Simulation summary

At the r2SCAN+rVV10 level, a Pca2_1 Hf0.5Zr0.5O2 (001) slab in vacuum (6 cation layers) (polar axis c, Hf and Zr in alternate planes, 1×2 cell, with 2 × (OH⁻ added on the positive face and H⁺ added on the negative face), doped with 2 N for O and 1 O vacancy per 53 Å² cell, dopants in the middle layers) (remark: not checked against measurements; includes the doped film's leaving its phase) shows a mean number of cations bound to N of 4, a ⟨d_bond⟩ of N of 2.115 Å, a mean Bader charge q_B of nitrogen of -1.66 e, a N–N nearest-neighbour separation of 5.14 Å, a d_min(N–V_O) of 3.94 Å and an average bond vector change in regions remote from the dopants of 0.35 Å.